Calculated properties

a-InGaZnO₄ (cooling rate 3 K/ps), O atom (bonded to 1 In, 1 Ga and 1 Zn; 2.81 Å from the defect) at interstitial H (charge +1; as a hydroxyl; nearest metals Zn at 2.3 Å, Ga at 2.4 Å, Zn at 2.4 Å, In at 2.6 Å and Zn at 2.7 Å); DFT (r2SCAN) (remark: such values missed their lab check; a learned potential made the glass); ¹⁷O quadrupolar coupling constant C_Q: 4.10 MHz; asymmetry η_Q of the quadrupole coupling tensor: 0.04